Simulation summary

PBEsol predicts that tetragonal Ta2AgNaN4 (space group I-4) has a mean electronic dielectric constant ε_∞ of 7.221 and a n_∞ (orientational average) of 2.687. SOGGA predicts that rhombohedral ThSrCl6 (space group R-3) has a mean electronic dielectric constant ε_∞ of 2.971, a n_∞ (orientational average) of 1.724 and a n_e − n_o of 0.011. SG4 predicts that cubic GaNa3H6 (space group Fm-3m) (remark: doubtful) has a mean electronic dielectric constant ε_∞ of 3.895 and a n_∞ (orientational average) of 1.974. SG4 predicts that TlCdInBr6 (space group P312) has a mean electronic dielectric constant ε_∞ of 3.887 and a n_∞ (orientational average) of 1.972. EV93 predicts that monoclinic Zn3Cd3S4Se2 (space group C2) has a mean electronic dielectric constant ε_∞ of 5.639 and a n_∞ (orientational average) of 2.375. PBEsol gives tetragonal Cs2IBr3F2 (space group I4mm) a mean electronic dielectric constant ε_∞ of 3.324 and a n_∞ (orientational average) of 1.823. PBEsol predicts that rhombohedral PdBa2Se (space group R-3m) (remark: doubtful) has a mean electronic dielectric constant ε_∞ of 9.290 and a n_∞ (orientational average) of 3.048. PBEsol gives monoclinic Ba2S5O (space group C2) (remark: doubtful: it relaxed to a cell whose proportions differ from the given one's by over 8%) a mean electronic dielectric constant ε_∞ of 5.110 and a n_∞ (orientational average) of 2.260. PBEsol predicts that CsRbSr2Cl6 (space group Cmmm) has a mean electronic dielectric constant ε_∞ of 2.643 and a n_∞ (orientational average) of 1.626. PBEsol predicts that monoclinic LaNa2SbTe4 (space group P2/m) (remark: doubtful) has a mean electronic dielectric constant ε_∞ of 10.78 and a n_∞ (orientational average) of 3.284. PBEsol predicts that tetragonal ReNaKRbO4 (space group I-4) has a mean electronic dielectric constant ε_∞ of 3.247 and a n_∞ (orientational average) of 1.802. r2SCAN predicts that rhombohedral Zn2SiO4 (space group R-3) has a mean electronic dielectric constant ε_∞ of 2.972, a n_∞ (orientational average) of 1.724 and a n_e − n_o of 0.030. When it is measured, the refractive index is 1.7 (willemite, at 589 nm) and the size of the birefringence is 0.03 (willemite, at 589 nm).